Calculated properties

| Compound | Space group | System | Method | Remark | Result |
|---|---|---|---|---|---|
| 4H-SiC | P63mc | P on C's site next to a vacancy of C, on the hexagonal site of C and the quasi-cubic site of C, net spin 0 μB at charge +1 and 1 μB at charge 0 | DD-r2SCAN + one-dimensional multiphonon theory with HSE06 coupling | one charge is never the lowest (negative U); other routes probably dominate; such values missed their lab check badly, and real capture can be far faster | direct multiphonon capture cross-section at 300 K (hole capture at charge 0) 1.6e-23 cm² |
| AlN | - | Vac_Al–Ga_Al complex, total magnetization (μB): 3 for q = 0, 2 for q = -1 | r2SCAN + one-dimensional multiphonon theory with HSE06 coupling | other routes probably dominate; such values missed their lab check badly, and real capture can be far faster | direct multiphonon capture cross-section at 300 K (hole capture at charge -1) 2.1e-17 cm² |
| bixbyite In2O3 | #206 | point defect Tc_In, In site in a shell of 6 O, mean radius 2.18 Å, charge states +2 and +1 with net moments of 2 μB and 3 μB respectively, the +2 state being metastable | DD-r2SCAN + one-dimensional multiphonon theory with HSE06 coupling | other routes probably dominate; depends on where the coupling is taken; such values missed their lab check badly, and real capture can be far faster | direct multiphonon capture cross-section at 300 K (electron capture at charge +2) 1.8e-20 cm² |
| alpha-Al2O3 | #167 | point defect As_Al, total magnetization (μB): 0 for q = 0, 1 for q = -1 | HSE06 + one-dimensional multiphonon theory | depends on where the coupling is taken; such values missed their lab check badly, and real capture can be far faster | direct multiphonon capture cross-section at 300 K (electron capture at charge 0) 4e-15 cm²; direct multiphonon capture cross-section at 150 K (electron capture at charge 0) 5.3e-15 cm²; direct multiphonon capture cross-section at 450 K (electron capture at charge 0) 3.3e-15 cm²; direct multiphonon capture coefficient at 300 K (electron capture at charge 0) 7.6e-08 cm³/s; activation energy of the capture cross-section near 300 K (electron capture at charge 0) -0.01 eV |
| beta-N4Si3 | - | Vac_N–C_Si complex, N site with Si coordination number 3 and average bond distance 1.73 Å, supercell moment 1 μB for charge +2, 0 μB for charge +1 | HISS + one-dimensional multiphonon theory with HSE06 coupling | one charge is never the lowest (negative U); such values missed their lab check badly, and real capture can be far faster | direct multiphonon capture cross-section at 300 K (hole capture at charge +1) 1e-20 cm² |
| monoclinic HfO2 | P21/c | W on Hf's site next to a vacancy of Hf, net spin 1 μB at charge -1 and 0 μB at charge -2 | DD-r2SCAN + one-dimensional multiphonon theory with HSE06 coupling | one charge is never the lowest (negative U); the host also self-traps holes; from an extrapolated curve; near or past the s-wave limit, so it only shows fast capture; such values missed their lab check badly, and real capture can be far faster | direct multiphonon capture cross-section at 300 K (hole capture at charge -2) 1.8e-13 cm² |